DFT results

[one-shot HSE06 on r2SCAN+rVV10 orbitals and geometries] freestanding (101)-oriented Hf0.5Zr0.5O2 thin film 8 cation layers thick, cut from the ferroelectric orthorhombic Pca2_1 phase, polar axis c, Hf and Zr in alternate planes, with 1 × (O replaced by N on the positive face and O replaced by F on the negative face) per 37 Å² cell (remark: not checked against measurements; the k-mesh can miss a band edge): E_ea relative to the bulk conduction-band edge (positively polarised face) = 1.84 eV, bulk-referenced electron affinity (negative polarization face) = 2.46 eV
[r2SCAN+rVV10] freestanding (101)-oriented ZrO2 thin film 8 cation layers thick, cut from the ferroelectric orthorhombic Pca2_1 phase, polarization along c, 1 OH⁻ adsorbed on the positive surface and 1 H⁺ on the negative surface per 37 Å² cell (remark: not checked against measurements; sensitive to the arrangement of H; the k-mesh can miss a band edge): E_ea relative to the bulk conduction-band edge (positively polarised face) = 1.86 eV, bulk-referenced electron affinity (negative polarization face) = 1.80 eV
[one-shot HSE06 on r2SCAN+rVV10 orbitals and geometries] a free-standing (011) film of 8 cation layers cut from monoclinic (P21/c) HfO2, with 2 H2O taken up on each face per 37 Å² cell (remark: not checked against measurements; sensitive to the arrangement of H; the k-mesh can miss a band edge): average bulk-based EA of the two surfaces = 1.77 eV
[r2SCAN+rVV10] unsupported (11-20) nanosheet of 10 cation layers taken from the wurtzite polymorph of GaN (P6_3mc), with 1 adsorbed HF per face in a 29 Å² surface unit cell (remark: not checked against measurements; sensitive to the arrangement of H; the k-mesh can miss a band edge): average bulk-based EA of the two surfaces = 4.73 eV
[r2SCAN+rVV10] anatase TiO2 (101) (bulk I41/amd, free-standing slab, 4 cation layers), 2×1 periodicity, peroxide formed by adding 2 O to each face per 39 Å² cell (remark: not checked against measurements; the k-mesh can miss a band edge): average bulk-based EA of the two surfaces = 5.13 eV
[r2SCAN+rVV10] unsupported (11-20) slab of corundum-type α-Al2O3 (space group R-3c) containing 8 cation layers, orientation given in the axes of a 4.8 × 4.8 × 13.0 Å cell, both faces clean (remark: not checked against measurements; the k-mesh can miss a band edge): average bulk-based EA of the two surfaces = 1.63 eV